Calculated properties

Calculations on YLiO2 in P63/mmc with DFT (PBEsol) yield a computed lowest direct band-gap energy E_dir of 3.350 eV. With HSE06 hybrid DFT, we obtain for LiCNS in R3m a computed lowest direct band-gap energy E_dir of 5.969 eV.